First-principles data

Task: estimate the LAK result for Si substituting for Ti in a stack of a-HfO₂ and a-SiO₂ between TiN(001) electrodes, with 1.7 extra O per nm² (in the electrode's outer plane at interface 1 (with the amorphous HfO2), at a site bonded to 5 N + 1 O, 8.6×10¹³ per cm²) (remark: one site in one model; only its sign was checked against measurements).
Answer: change in electron barrier height, ΔΦ_B,n (positive = higher EWF) -0.10 eV

Task: estimate the LAK result for fluorine interstitial in an amorphous Al₂O₃ capacitor stack with Ru(0001) electrodes (3.5 Å inside the electrode from interface 2, 10.5×10¹³ per cm²) (remark: one site in one model; only its sign was checked against measurements).
Answer: change in electron barrier height, ΔΦ_B,n (positive = higher EWF) -0.06 eV

Q: What does r2SCAN meta-GGA give for interstitial F in a stack of amorphous ZrO2 between TiN(001) electrodes with 5.2 more O per nm² (2.4 Å from the electrode's outer plane at interface 1, 8.6×10¹³ per cm²) (remark: one site in one model; only metastable here; includes a wider rearrangement of the stack; another form of the defect shifts it differently; only its sign was checked against measurements)?
A: The change in electron barrier height, ΔΦ_B,n (positive = higher EWF) is 0.19 eV.